At the DSH level, TiAg2Cl6 (R-3) shows a computed energy gap of 4.0 eV.
According to DFT-LDA, Ga2In2BAs5 (I-4m2) (+1.5% uniaxial strain along [110]) has a computed energy gap of 0.0 eV.
According to GW (G₀W₀@PBEsol), Cu2InGaS4 (I-4) (on the lattice of Cu2InGaSe4) has a computed energy gap of 2.1 eV.
According to HSE06 hybrid DFT, TlK2RbCl4 (P2/m) has a computed energy gap of 5.2 eV.